With r2SCAN, we obtain for Ca2CuN2 in C2/m a mean distance from the Cu site to its 3 nearest neighbours of 1.938 Å.